DFT results

Q: What does G0W0@r2SCAN give for trigonal ordered Ga0.5Al0.5N (space group P3m1) (start: r²SCAN)?
A: The minimum direct band gap E_g (G0W0 on r2SCAN) is 4.70 eV and the energy difference between the lowest direct and fundamental quasiparticle gaps (G₀W₀, r²SCAN starting point) is 0.00 eV.

Task: estimate the G0W0@r2SCAN result for zinc-blende GaP (space group F-43m) (start: r²SCAN).
Answer: minimum direct band gap E_g (G0W0 on r2SCAN) 2.90 eV and energy difference between the lowest direct and fundamental quasiparticle gaps (G₀W₀, r²SCAN starting point) 0.48 eV
Experimentally, it has a smallest direct gap of 2.8 eV.